Computed values

compound & symmetry & system & method & volume [Å³ per atom] \\
\hline
Y2InGaO6 & P-6m2 & -1% biaxial strain in the (0001) plane & DFT (PBEsol) & 13.1 \\